Calculated properties

With DFT-r2SCAN, we obtain for NbNi₅Ga₄ in #166 an average volume per atom of 13 Å³/atom.

With DFT-r2SCAN, we obtain for W2O3(BO3)2 in Pc an average volume per atom of 15 Å³/atom.